rev-vdW-DF2 gives bilayer MoSSe along the AbA BcB → AbA CaC sliding path (bottom layer S-Mo-Se, top layer Se-Mo-S, read upward) (at -4% biaxial strain, sites lettered from the bottom, anions in capitals) (remark: the same calculation in r2SCAN+rVV10 missed its lab check; sensitive to the choice of valence shells) a shear domain wall width (Frenkel-Kontorova model) of 4.79 nm.